Relaxed structures from a DFT study of Si on C's site near the interface of SiO2 on 4H-SiC(1-100)

They can include metastable forms and reference structures, such as a clean host or a free molecule. Learned potentials proposed many of the starting structures, and made any amorphous part.

A periodic cell (C159H8O138Si225, charge +2), relaxed in HSE06:
530
Lattice="12.3112 10.0772 0 -12.3112 10.0772 0 -0.1149 0.7693 25.09" pbc="T T T"
Si -4.679 5.168 0.203
Si 4.532 5.285 0.197
C -4.541 7.073 0.205
C 7.768 7.074 0.212
C -7.701 7.197 0.171
C 1.496 7.186 0.246
C 4.611 7.197 0.171
H -9.272 10.035 0.187
H 3.042 10.033 0.185
Si -4.684 15.246 0.209
Si 4.535 15.361 0.191
Si 1.486 5.297 0.335
Si 1.487 15.373 0.327
C 1.495 17.263 0.254
Si -1.555 5.148 0.375
C -1.562 7.039 0.375
Si -1.559 15.227 0.371
C -1.565 17.119 0.382
Si 3.032 2.793 1.147
Si -9.25 7.769 1.139
Si -6.14 7.776 1.06
Si 3.061 7.768 1.138
Si 6.17 7.776 1.065
Si 3.034 12.867 1.139
C -6.235 14.66 1.076
C 6.082 14.66 1.069
Si -3.118 2.703 1.244
Si -0.009 2.655 1.177
C -3.151 4.547 1.152
C -0.003 4.541 1.2
C 3.039 4.685 1.21
Si -3.092 7.762 1.203
Si -0.025 7.764 1.189
Si 9.218 7.763 1.209
C -9.264 9.638 1.211
C -0.071 9.642 1.206
C 3.049 9.636 1.209
C -6.141 9.66 1.173
C -3.115 9.658 1.193
C 6.174 9.66 1.175
C 9.199 9.659 1.197
Si -0.011 12.73 1.167
Si -6.214 12.774 1.154
Si -3.123 12.779 1.239
Si 6.103 12.774 1.15
C -3.156 14.624 1.15
C -0.005 14.617 1.188
C 3.041 14.76 1.2
Si -0.026 17.843 1.192
C -0.07 19.721 1.211
Si -7.715 10.288 2.031
Si 1.503 10.278 2.048
Si 4.599 10.287 2.029
C -7.757 12.187 2.026
C 1.533 12.17 2.041
C 4.558 12.185 2.016
C -1.561 2.088 2.09
C 1.534 2.096 2.054
Si -10.808 10.28 2.053
Si -4.643 10.274 2.095
Si -1.584 10.269 2.101
Si 7.671 10.274 2.099
Si 10.729 10.271 2.106
C -4.676 12.17 2.079
C -1.564 12.163 2.08
C 7.64 12.17 2.08
Si -6.195 5.226 2.882
Si -3.123 5.221 2.93
Si 6.109 5.226 2.89
C -6.158 7.125 2.861
C 3.055 7.148 2.931
C 6.15 7.125 2.867
Si -3.13 15.298 2.926
C 3.056 17.226 2.929
Si -0.022 5.21 2.966
Si 3.047 5.262 2.968
C -3.098 7.116 2.957
C -0.021 7.109 2.953
Si -0.025 15.286 2.954
Si 3.048 15.338 2.956
C -3.103 17.194 2.961
C -0.024 17.187 2.953
Si -1.565 2.715 3.845
Si 1.515 2.719 3.831
C -4.661 4.604 3.812
C -1.575 4.601 3.839
C 4.584 4.612 3.831
Si -4.644 7.745 3.81
Si -1.561 7.741 3.838
Si 7.665 7.746 3.815
Si -7.705 7.763 3.783
Si 1.515 7.758 3.829
Si 4.605 7.763 3.788
C -10.81 9.647 3.832
C 1.501 9.644 3.829
C 4.598 9.65 3.812
C -7.716 9.652 3.813
Si -7.74 12.799 3.811
Si -4.659 12.794 3.833
Si -1.569 12.79 3.834
Si 1.514 12.794 3.816
Si 4.575 12.797 3.799
Si 7.657 12.794 3.833
C -4.668 14.681 3.815
C -1.582 14.678 3.823
C 1.513 14.683 3.848
C 4.589 14.688 3.812
Si -1.562 17.819 3.838
Si 1.514 17.835 3.826
C 1.516 4.608 3.87
C -4.642 9.633 3.851
C -1.574 9.629 3.859
C 7.672 9.633 3.856
C 10.739 9.631 3.863
Si -0.031 0.197 4.723
C -0.028 2.095 4.727
Si -9.263 10.276 4.7
Si -6.185 10.276 4.704
Si -3.108 10.27 4.729
Si -0.032 10.273 4.718
Si 3.049 10.273 4.695
Si 6.127 10.276 4.706
Si 9.206 10.271 4.735
C -9.267 12.173 4.721
C -6.198 12.17 4.7
C -3.111 12.167 4.718
C -0.03 12.169 4.71
C 3.045 12.168 4.698
C 6.116 12.168 4.691
C 9.204 12.168 4.726
Si -4.648 5.238 5.587
Si -1.568 5.238 5.613
Si 1.508 5.242 5.64
Si 4.584 5.242 5.604
C -7.715 7.138 5.574
C -4.642 7.13 5.59
C -1.565 7.127 5.615
C 1.51 7.134 5.62
C 4.594 7.137 5.583
C 7.665 7.131 5.595
Si -4.654 15.317 5.59
Si -1.576 15.315 5.593
Si 1.503 15.317 5.614
Si 4.589 15.318 5.58
C -1.568 17.205 5.612
C 1.508 17.212 5.611
Si 6.125 12.796 6.449
Si -3.103 2.719 6.492
Si -0.04 2.723 6.493
Si 3.038 2.724 6.486
C -3.102 4.608 6.494
C -0.034 4.611 6.539
C 3.049 4.615 6.543
Si -9.256 7.755 6.474
Si -6.178 7.757 6.462
Si -3.107 7.756 6.484
Si -0.036 7.756 6.499
Si 3.055 7.759 6.483
Si 6.132 7.761 6.467
Si 9.205 7.758 6.484
C -9.269 9.648 6.483
C -6.181 9.646 6.477
C -3.104 9.644 6.5
C -0.037 9.643 6.496
C 3.043 9.646 6.479
C 6.13 9.647 6.481
C 9.211 9.646 6.507
Si -6.186 12.796 6.459
Si -3.105 12.797 6.484
Si -0.041 12.799 6.473
Si 3.039 12.799 6.458
C -6.193 14.683 6.482
C -3.109 14.686 6.483
C -0.047 14.687 6.497
C 3.05 14.688 6.491
C 6.122 14.682 6.461
Si -0.035 17.832 6.495
C -0.036 19.722 6.5
Si -7.721 10.275 7.336
Si 4.586 10.285 7.336
C -7.723 12.174 7.338
C 1.491 12.175 7.344
C 4.587 12.175 7.312
C -1.563 2.104 7.41
C 1.488 2.101 7.379
Si -10.815 10.278 7.364
Si -4.643 10.278 7.36
Si -1.57 10.282 7.381
Si 1.499 10.283 7.357
Si 7.669 10.28 7.364
Si 10.746 10.282 7.393
C -4.649 12.171 7.353
C -1.567 12.18 7.389
C 7.662 12.172 7.35
C -6.165 7.127 8.232
C 6.14 7.134 8.245
Si -6.181 15.322 8.24
Si 6.123 15.314 8.219
Si -3.102 5.243 8.266
Si -0.047 5.243 8.323
Si 3.053 5.25 8.332
C -3.105 7.134 8.264
C -0.048 7.132 8.293
C 3.055 7.141 8.287
Si -3.1 15.323 8.254
Si -0.058 15.317 8.274
Si 3.049 15.314 8.269
C -3.106 17.215 8.262
C -0.049 17.207 8.281
C 3.055 17.209 8.264
Si 1.458 2.716 9.142
C -4.657 4.61 9.09
Si -7.687 7.729 9.118
Si -4.641 7.76 9.139
Si 1.491 7.773 9.131
Si 4.627 7.779 9.117
Si 7.674 7.769 9.14
C -10.834 9.631 9.145
C -7.706 9.616 9.101
C -4.637 9.647 9.136
C 1.487 9.656 9.144
C 4.589 9.652 9.108
C 7.676 9.652 9.14
Si -7.699 12.802 9.079
Si -4.642 12.802 9.112
Si 1.475 12.801 9.102
Si 4.592 12.805 9.054
Si 7.66 12.802 9.109
C -4.647 14.69 9.103
C 1.482 14.687 9.143
Si 1.498 17.818 9.137
Si -1.573 2.729 9.193
C -1.583 4.621 9.245
C 4.611 4.613 9.213
Si -1.597 7.766 9.175
C -1.571 9.654 9.16
C 10.749 9.654 9.175
Si -1.569 12.811 9.168
C -1.59 14.701 9.212
C 4.606 14.691 9.152
Si -1.588 17.84 9.172
C 1.507 4.603 9.261
Si -9.257 10.161 9.937
C -9.268 12.098 9.855
C 3.045 12.157 9.879
C 6.104 12.17 9.939
Si -6.182 10.271 9.978
Si -3.106 10.292 10.033
Si -0.05 10.304 10.05
Si 3.047 10.274 9.969
Si 6.125 10.294 9.975
Si 9.209 10.292 10.041
C -6.201 12.157 9.957
C -3.12 12.175 10.016
C 9.187 12.173 10.022
C -0.025 2.115 10.138
C -0.026 12.202 10.084
Si -0.041 20.356 10.086
Si -4.678 5.246 10.83
Si -4.604 15.33 10.846
C -7.65 7.131 10.905
C -4.639 7.145 10.923
C 1.48 7.173 10.927
C 4.68 7.198 10.919
C 7.68 7.154 10.924
Si 1.477 15.33 10.909
C 1.507 17.222 10.923
Si 1.359 5.274 11.045
Si 4.836 5.302 10.986
C -1.625 7.169 10.991
Si 4.645 15.314 10.955
Si -1.588 15.353 11.018
C -1.612 17.243 10.976
Si -1.639 5.278 11.05
Si -9.285 12.243 11.586
Si 3.031 12.821 11.566
Si 3.079 7.804 11.655
C -6.174 9.681 11.745
C 6.131 9.718 11.748
Si -6.217 12.771 11.694
Si 6.058 12.775 11.685
C 3.038 14.7 11.721
Si 3.107 17.768 11.746
C -3.221 4.577 11.786
Si -6.142 7.802 11.81
Si -0.081 7.821 11.789
Si 6.194 7.86 11.817
C -9.243 9.591 11.767
C 3.044 9.63 11.775
C -3.106 9.713 11.824
C -0.061 9.672 11.842
C 9.21 9.714 11.832
Si -3.101 12.783 11.784
Si 9.19 12.775 11.79
C 6.194 14.644 11.834
C -3.162 14.662 11.811
Si -0.052 17.834 11.797
Si -3.163 7.839 11.872
Si -0.031 12.87 11.889
C -6.006 14.631 11.859
C -0.048 14.757 11.926
Si -3.14 17.918 11.852
C -0.048 19.698 11.879
Si -0.059 2.763 11.952
C -0.121 4.675 12.044
Si 3.189 5.167 12.516
C 4.497 12.2 12.548
Si 1.508 10.319 12.606
Si 4.581 10.325 12.623
C -7.798 12.149 12.576
C -4.706 12.202 12.631
C 1.599 12.199 12.586
C 7.585 12.218 12.624
C 1.568 2.028 12.689
C -1.602 2.086 12.736
Si -10.785 10.137 12.693
Si -7.695 10.226 12.652
Si -4.665 10.337 12.664
Si 7.639 10.358 12.661
C -1.579 12.195 12.699
Si -1.582 10.331 12.777
Si 10.738 10.288 12.81
O -3.64 4.954 13.134
O 3.17 6.862 13.127
O -3.587 15.013 13.177
O 3.296 17.029 13.206
O -0.137 7.181 13.305
O -0.102 17.194 13.301
O -5.962 7.514 13.438
O 6.376 7.52 13.439
Si 2.996 15.437 13.429
O -3.378 7.582 13.5
Si -5.133 14.522 13.544
Si 7.129 14.536 13.497
O -3.346 17.652 13.475
Si 0.079 15.606 13.627
Si 0.013 5.605 13.711
H -1.644 12.589 13.722
H -1.682 2.48 13.758
O 3.705 4.388 13.838
O 2.094 12.652 13.874
O -4.997 12.904 13.871
O 7.288 12.927 13.858
O 2.059 2.384 13.99
H 4.59 9.838 14.02
H -7.699 9.825 14.07
Si -8.64 12.86 14.062
Si 3.734 12.88 14.078
O -10.557 9.601 14.189
O -4.74 9.73 14.174
O 7.6 9.738 14.169
O 1.531 9.927 14.169
O 1.574 15.37 14.162
Si -4.7 8.101 14.33
Si 7.66 8.113 14.306
O 3.984 14.491 14.314
O 1.495 5.622 14.438
O 10.828 9.81 14.375
O -1.574 9.881 14.352
Si 2.485 6.89 14.738
O -5.725 5.136 14.814
O -0.959 5.134 14.896
O -5.823 15.119 14.864
O -0.863 15.215 14.879
Si 1.592 8.941 15.431
O 4.172 12.098 15.385
O -8.038 12.379 15.428
O 3.732 6.548 15.671
Si 1.788 18.981 15.658
O 2.796 17.705 15.763
O -4.744 7.82 15.918
O 7.676 7.796 15.878
O 0.103 8.555 15.921
Si -1.252 9.458 15.887
Si -1.111 19.456 15.907
O 0.25 18.563 15.955
Si -0.751 14.755 16.431
Si 6.143 15.121 16.363
O -1.205 3.083 16.476
Si -0.908 4.67 16.457
O 2.47 9.711 16.539
O -1.18 13.195 16.477
Si -5.809 14.985 16.488
O 5.058 16.316 16.547
O -2.46 8.68 16.575
O -2.337 18.711 16.62
O -9.951 10.034 16.676
O -0.902 10.699 16.829
O 11.555 10.668 16.793
Si -8.32 7.397 16.861
Si 4.349 12.697 16.872
O 5.628 13.666 16.86
O -4.263 14.89 16.858
Si 4.462 7.079 17.024
O 4.788 8.68 16.98
Si -7.959 12.892 16.959
O 0.573 4.891 17.134
O -4.792 5.17 17.145
O -7.651 8.891 17.06
O -6.566 13.679 17.075
O 0.749 14.875 17.052
O 3.131 3.844 17.232
O -2.079 5.424 17.248
O 5.787 6.193 17.16
Si -3.891 8.328 17.242
Si 8.512 8.265 17.22
O 3.152 13.684 17.279
O -1.771 15.552 17.388
Si -0.516 2.001 17.467
Si 3.752 9.832 17.534
Si -0.581 12.095 17.5
O 1.05 2.383 17.642
Si -8.654 10.051 17.662
O 4.402 11.307 17.708
O 1.004 12.355 17.705
O -8.015 11.529 17.816
Si 1.641 3.876 17.867
Si 1.677 13.826 17.881
Si -3.504 5.484 18.022
O 7.787 9.528 17.981
O -4.586 9.607 17.998
Si -3.27 15.472 17.986
O 3.399 6.878 18.229
O -3.69 17.043 18.218
O -3.703 7.094 18.309
O 3.248 17.119 18.255
O -1.143 2.125 18.936
O 3.255 9.404 19.007
O -1.215 12.261 18.963
O -9.085 9.556 19.138
O -3.485 4.323 19.163
O -3.4 14.402 19.202
O 1.813 4.257 19.417
O 1.826 14.274 19.416
Si 3.369 7.874 19.525
Si 8.021 10.142 19.507
Si -4.305 10.174 19.53
Si -8.964 7.99 19.568
O 9.597 9.747 19.629
O -2.729 9.762 19.623
O -4.425 11.833 19.815
O 7.885 11.806 19.785
O 4.821 7.7 20.186
O -7.487 7.752 20.161
O -0.619 8.128 20.346
Si 8.541 13.278 20.328
O 2.067 7.552 20.385
Si -3.743 13.285 20.36
O -0.613 18.205 20.37
Si -1.002 2.132 20.549
O -5.294 9.281 20.506
O 7.01 9.264 20.474
O 2.091 17.719 20.486
Si -1.012 12.22 20.571
Si -1.638 9.348 20.741
Si -1.634 19.421 20.76
Si 1.209 4.306 20.916
Si 1.225 14.374 20.91
O -0.763 10.686 21.03
O 0.446 15.796 21.048
O -2.4 2.75 21.06
O 0.202 3.056 21.086
O 0.4 5.71 21.069
Si 0.616 7.317 21.057
Si -6.202 8.036 21.095
Si 6.114 8.026 21.096
O 11.539 10.688 21.056
O -2.403 12.812 21.134
O 0.196 13.142 21.103
Si 0.629 17.407 21.086
O -5.387 6.639 21.268
O 6.938 6.642 21.279
O -4.514 14.227 21.47
O 7.795 14.217 21.464
O -2.621 8.95 21.949
O 2.445 4.136 21.977
O 9.676 8.952 21.957
O 2.458 14.203 21.975
Si -4.508 5.614 22.183
Si -4.502 15.694 22.195
O -3.075 6.407 22.365
O -3.07 16.485 22.383
O -6.831 8.324 22.547
O 5.489 8.338 22.544
O 0.667 7.895 22.55
O 0.633 17.958 22.592
Si -2.931 7.873 23.078
O -9.375 8.977 23.14
O 2.944 8.982 23.135
Si -2.938 17.954 23.088
Si 2.748 4.508 23.522
Si 2.756 14.583 23.517
Si 1.413 8.792 23.648
Si -7.837 8.93 23.629
Si 4.48 8.935 23.629
O -4.986 5.45 23.737
O -11.55 10.299 23.703
O 0.757 10.295 23.695
O -7.335 10.49 23.75
O -4.992 15.528 23.744
Si 1.406 18.868 23.659
O 4.094 5.421 23.783
O 4.981 10.494 23.753
O 4.102 15.496 23.778
O 1.462 5.418 23.933
O -4.3 8.232 23.922
O 8.001 8.231 23.927
O -1.818 10.948 23.911
O -4.663 10.984 23.881
O 7.655 10.983 23.882
O 10.498 10.954 23.913
O 1.469 15.495 23.925
H -1.615 5.49 24.058
O -1.654 8.101 24.057
H -1.624 15.575 24.053
O -1.667 18.194 24.068
Si -0.325 1.041 24.583
O 2.864 3.265 24.597
Si -0.328 11.114 24.577
Si -6.139 11.2 24.569
Si 6.18 11.2 24.571
Si -3.24 11.291 24.617
Si 9.076 11.292 24.621
O 2.869 13.34 24.59
O -0.085 2.657 24.793
O -0.089 12.73 24.783
O -6.358 12.805 24.769
O 5.964 12.806 24.766
O -3.229 12.91 24.831
O 9.089 12.911 24.836
